r²SCAN+rVV10 gives an isolated slab with 3 metal-atom layers built from bulk antipolar Pbca HfO₂ in the (211) orientation (indexed on a 10.0 × 5.2 × 5.0 Å cell, bare) (remark: this method missed its lab check) a surface relaxation of the metal-layer spacing d_1,2 compared with the bulk crystal (first layer outermost, mean of both surfaces) of 0.4 %.
r²SCAN+rVV10 gives a vacuum-separated ZrO₂ (110) slab containing 6 cation planes and constructed from the tetragonal structure (space group P42/nmc) (indexed on a 3.6 × 3.6 × 5.2 Å cell, at -3% biaxial strain, bare) (remark: this method missed its lab check; it may have no barrier to the lower form; only metastable) a surface relaxation of the metal-layer spacing d_1,2 compared with the bulk crystal (first layer outermost, mean of both surfaces) of 3.0 %, a surface relaxation of the metal-layer spacing d_2,3 compared with the bulk crystal (first layer outermost, mean of both surfaces) of 1.1 % and a surface relaxation of the metal-layer spacing d_3,4 compared with the bulk crystal (first layer outermost, mean of both surfaces) of 0.6 %.